DFT results

We ran SG4 on wolframite-type GaTaO₄ (space group P2/c) (under biaxial strain of +2% in the (001) plane) and found that its effective mass of electrons is 0.90 m_0.
We ran vdW-DF2 on COS (space group R3m) and found that its bulk modulus B is 8 GPa.
When NbCu intermetallic (space group P4/mmm) is calculated with MACE-MPA-0 (machine-learned potential), the arithmetic mean of the Voigt and Reuss shear moduli is 50.12 GPa, the Hill-averaged Young's modulus is 135.9 GPa, the C11 is 208.5 GPa, the C12 is 132.3 GPa, the C13 is 130.6 GPa and the C33 is 207.4 GPa.
When BaYAgTe₃ (barium yttrium silver telluride) (space group Cmcm) is calculated with HSE06 hybrid DFT, the computed minimum direct energy gap is 1.619 eV.
We ran DFT (PBEsol) on LiTiSe2 (space group P-3m1) (at 4 GPa) and found that its elastic-constant Debye temperature TD is 403.3 K.
When TiBi₂RuO₆ (titanium bismuth ruthenium oxide) (space group R3) is calculated with DFT (PBEsol) (remark: without LO-TO splitting), the highest Γ-point phonon frequency is 651 1/cm.
We ran r2SCAN meta-GGA on C14H18Ag2Cl4As2 (space group C2/m) (remark: doubtful: it includes the strain energy of another functional's geometry) and found that its formation energy is -0.10 eV atom⁻¹.
We ran PET-OMat-S (machine-learned potential) on tetragonal Pt₂Si (under biaxial strain of +3.6% in the (100) plane) and found that its E_strain is 22.01 meV per atom and its average in-plane stress (σxx + σyy)/2 (tensile > 0) is 5.910 GPa.
We ran PBEsol+D3(BJ) on C11H7AuIN (space group P-1) and found that its computed bandgap is 2.48 eV.
When Rb₃AsS₄ (space group I4̄3m) is calculated with PET-MAD-S 1.6 (machine-learned potential), the V/N is 31.9 Å³ per atom.
When HfSSe (space group C2/m) (at 3 gigapascals) is calculated with HSE06+D3(BJ), the computed bandgap is 1.02 eV.
We ran DFT-LDA on BiAsTe (space group Pnma) (remark: doubtful: it includes the strain energy of another functional's geometry) and found that its formation energy is 0.02 eV atom⁻¹.